First-principles data

Task: estimate the hybrid DFT (HSE06) result for CoPt4 in I4/m, #87.
Answer: theoretical band gap 0.00 eV

Task: estimate the DFT (r2SCAN) result for Co2Pt2Cu3(0 0 1) surface in C2/m, #12 (11.9 Å slab).
Answer: density of states within about 0.2 eV of the Fermi level 0.635 states/eV per atom, spin polarisation near the Fermi level -51.28 % and largest spin moment on one atom 2.136 μB